Calculations on the bimolecular gas-phase exchange SiCl3CH2CH3 + Zn(C2H5)2 → SiCl2(CH2CH3)2 + Zn(C2H5)Cl with transition-state theory with Eckart tunneling on ωB97M-V//ωB97X-D3(BJ) (remark: not checked against measurements) yield a log10 of the reaction probability per collision (100 °C, high-pressure limit) of -20.2, a log10 of the reaction probability per collision (200 °C, high-pressure limit) of -17.4, a log10 of the reaction probability per collision (300 °C, high-pressure limit) of -15.6 and a log10 of the reaction probability per collision (400 °C, high-pressure limit) of -14.3.